Simulation summary

Crystal, Space group, Functional, Result
Gd2O2(SeO4), I-42m, DFT-r2SCAN, maximum on-site magnetic moment 6.86 μB; magnetisation μ_0M 0.00 T; energy change from FM to the most stable non-FM ordering -4 meV per magnetic atom
Sr2AgZn2P3, P63mc, DFT-r2SCAN, density 4.80 g cm⁻³; formation energy with respect to competing phases 140 meV atom⁻¹; atomisation energy per atom 3.16 eV atom⁻¹; density of states at the Fermi energy 0.33 per eV per atom